Calculated properties

NF3 on partially silylated alpha-cristobalite SiO2(101) with 2.4 OSiMe3 and 2.4 OH per nm² (molecular adsorption, coverage 0.61 nm⁻²) was studied in r2SCAN+rVV10 (remark: one of several forms of this termination; at best metastable, as a reacted form is lower in r2SCAN+rVV10), where its distortion energy of the surface on adsorption equals 0.01 eV, its adsorbate distortion energy equals 0.00 eV, its ΔE_int of the deformed adsorbate and slab equals -0.32 eV, its dispersion component of the adsorption energy from the nonlocal correlation functional equals -0.24 eV, its ΔE_ZPE on adsorption equals 0.02 eV and its highest normal-mode wavenumber of the adsorbate in the harmonic approximation equals 1033 cm⁻¹.